First-principles data

DFT (r2SCAN) run on Y-Ni-Rh-Ga compound Y2NiRh3Ga4 (space group P-4m2, #115) finished: nearest neighbours (Ni–Ga) = 2.42 Å, nearest neighbours (Rh–Ga) = 2.42 Å, nearest neighbours (Y–Ga) = 3.14 Å
DFT (r2SCAN) run on Pd6Sn2S (palladium tin sulfide) (space group P-62m, #189) finished: nearest neighbours (Pd–S) = 2.52 Å, nearest neighbours (Pd–Sn) = 2.67 Å
DFT (r2SCAN) run on Y2SnS (space group R3m) finished: nearest neighbours (Y–S) = 2.71 Å, nearest neighbours (Y–Sn) = 3.20 Å
r²SCAN+rVV10 run on IBrCl5 (space group C2, #5) finished: nearest neighbours (I–Cl) = 2.35 Å, nearest neighbours (Br–Cl) = 2.39 Å
r²SCAN+U run on KNiCl3 (potassium nickel chloride) (space group P63/mmc, #194) finished: nearest neighbours (Ni–Cl) = 2.41 Å, nearest neighbours (K–Cl) = 3.43 Å
DFT (r2SCAN) run on Ra-Ca-Sn compound RaCaSn (space group Pnma, #62) finished: nearest neighbours (Ca–Sn) = 3.29 Å, nearest neighbours (Ra–Sn) = 3.68 Å
DFT (r2SCAN) run on Sr2AgZn2 (space group C2/m) finished: nearest neighbours (Zn–Zn) = 2.55 Å, nearest neighbours (Ag–Zn) = 2.67 Å, nearest neighbours (Sr–Zn) = 3.28 Å, nearest neighbours (Sr–Ag) = 3.33 Å
DFT (r2SCAN) run on Co5Al4Si (cobalt aluminum silicide) (space group P4/mmm, #123) finished: nearest neighbours (Co–Si) = 2.37 Å, nearest neighbours (Co–Al) = 2.44 Å
DFT (r2SCAN) run on CrB3 (chromium boride) (space group R-3m, #166) finished: nearest neighbours (B–B) = 1.70 Å, nearest neighbours (Cr–B) = 2.23 Å
DFT (r2SCAN) run on AuNbS3 (gold niobium sulfide) (space group Cmcm, #63) finished: nearest neighbours (Au–S) = 2.36 Å, nearest neighbours (Nb–S) = 2.52 Å
r²SCAN+rVV10 run on Rb3Pa3HfSe8 (rubidium protactinium hafnium selenide) (space group R-3m, #166) finished: nearest neighbours (Hf–Se) = 2.72 Å, nearest neighbours (Pa–Se) = 2.90 Å, nearest neighbours (Rb–Se) = 3.35 Å
r²SCAN+rVV10 run on Fr4KP4 (space group Cm) finished: nearest neighbours (P–P) = 2.18 Å, nearest neighbours (K–P) = 3.32 Å, nearest neighbours (Fr–P) = 3.59 Å
r²SCAN+rVV10 run on SrY4Se5 (strontium yttrium selenide) (space group R-3m, #166) finished: nearest neighbours (Y–Se) = 2.85 Å, nearest neighbours (Sr–Se) = 3.04 Å
DFT (r2SCAN) run on SrEu(CN2)Cl2 (space group Cm) finished: nearest neighbours (C–N) = 1.23 Å, nearest neighbours (Eu–N) = 2.58 Å, nearest neighbours (Sr–N) = 2.60 Å, nearest neighbours (Eu–Cl) = 2.99 Å
DFT (r2SCAN) run on Y-Zn-Ga compound Y2Zn3Ga (space group Pmm2, #25) finished: nearest neighbours (Zn–Zn) = 2.51 Å, nearest neighbours (Zn–Ga) = 2.55 Å, nearest neighbours (Y–Zn) = 3.09 Å
DFT (r2SCAN) run on Hf-Ti-Fe-Ru compound HfTiFeRu (space group P4mm, #99) finished: nearest neighbours (Ti–Fe) = 2.63 Å, nearest neighbours (Ti–Ru) = 2.67 Å, nearest neighbours (Hf–Fe) = 2.71 Å